M05-2X gives PbNiC$_{2}$O$_{6}$ (#166) (at 2.5 GPa) (remark: doubtful: the k-points may have missed a band edge, or a crossing of bands) a calculated band gap of 7.63 eV.
r²SCAN+rVV10 gives ZrSi3S8 (C2/m) (remark: doubtful: it includes the strain energy of another functional's geometry) an energy relative to the P-3m1 order of 0.647 meV/atom.
LDA gives CrAsSiO (#59) (two-up, two-down spin sequence) a density of states within about 0.4 eV of the Fermi level of 0.326 states/eV per atom, a largest spin moment on one atom of 2.791 μB and an energy relative to the parallel start of -59.02 meV per Cr atom.
HSE06 predicts that Pd3Co2 (Cmmm) (spins 120° spiral) (remark: doubtful) has an energy relative to the parallel start of 167.1 meV per Co atom.
PET-OMat-S (machine-learned potential) predicts that PdCu$_{4}$In$_{3}$ (#156) (remark: without LO-TO splitting) has a top optical phonon of 219 cm-1.
GFN1-xTB (tight binding) gives Pd$_{8}$Cu (#139) a volume of 15.5 Å³/atom.
rev-vdW-DF2 predicts that Sr$_{3}$Bi$_{2}$Se$_{6}$ (#166) has a volume of 29.8 Å³/atom.
r²SCAN predicts that Cs$_{2}$RbVOF$_{5}$ (#107) has a volume of 19.4 Å³/atom.
PBEsol predicts that Fe$_{2}$Co$_{7}$ (#162) has a density of 9.144 g/cm³, a mean distance to the nearest neighbour of 2.443 Å, a lattice constant a of 4.266 Å, a lattice constant c of 6.039 Å and a mean distance from the Co site to its 12 nearest neighbours of 2.462 Å.
r²SCAN predicts that Cr$_{5}$W$_{4}$ (#164) (in the V$_{5}$W$_{4}$ lattice) has a mean distance to the nearest neighbour of 2.625 Å and a mean distance from the Cr site to its 8 nearest neighbours of 2.649 Å.
SCAN gives CsAsCl$_{6}$ (#216) a volume of 33.3 Å³/atom.
r²SCAN+D3(BJ) predicts that C$_{3}$H$_{7}$NO$_{2}$Se (#19) (in the C$_{3}$H$_{7}$NO$_{2}$S lattice) (remark: doubtful) has a hole mass (harmonic mean over directions) of 6.911 m_e.
r²SCAN gives BeK$_{2}$SiTeSe$_{3}$ (#1) a calculated band gap of 2.85 eV.
PET-MAD-S 1.6 (machine-learned potential) predicts that Nb$_{4}$InGaC$_{2}$ (#187) (under biaxial strain of -2.4% in the (0001) plane) has a volume of 14.7 Å³/atom.
HSE06 predicts that CoAl$_{3}$ (#194) (uniaxial [0001] strain of +0.75%) has a volume of 13.7 Å³/atom.
HSE06+D3 gives TiZr3S4Se4 (P3m1) (+1% uniaxial strain along [1-100], other dimensions held) a calculated band gap of 0.95 eV.
PBEsol predicts that Ni$_{3}$Ir$_{2}$PtCu$_{9}$ (#8) has a volume of 12.0 Å³/atom.
GLLB-SC gives CaGa$_{4}$O$_{7}$ (#15) (uniaxial [010] strain of +0.5%) (remark: doubtful) a hole mass (harmonic mean over directions) of 2.077 m_e.
HSE06 gives Rb$_{3}$ReO$_{4}$ (#44) (uniaxial [001] strain of -1.2%) a calculated band gap of 3.11 eV.
r²SCAN predicts that Al4SnSiTe2 (I-4) (+2% biaxial strain in the (001) plane, other dimensions held) has an energy relative to the unstrained cell of 7.937 meV/atom and a mean in-plane stress, positive in tension of 2.162 GPa.
WC gives Ni$_{5}$CuIn$_{4}$ (#123) a calculated band gap of 0.00 eV.
PBEsol+DMFT gives RuCo$_{2}$GeSi$_{2}$ (#38) (uniaxial [001] strain of -1%) a largest lasting moment of a d shell in the paramagnet of 0.311 μB, a largest instantaneous moment of a d shell of 1.400 μB and a mass enhancement of the quasiparticles of 1.450.
LDA predicts that Cu$_{2}$CrGaO$_{4}$ (#164) (magnetic ordering: 120° spiral) has a largest spin moment on one atom of 2.631 μB and an energy relative to the parallel start of -45.56 meV per Cr atom.
HSE06 predicts that Ca$_{2}$TeF$_{2}$ (#164) (under biaxial strain of -0.5% in the (11$\bar{2}$0) plane) has a calculated smallest direct gap of 2.457 eV, an energy relative to the unstrained cell of 0.316 meV/atom and a mean in-plane stress, positive in tension of -0.486 GPa.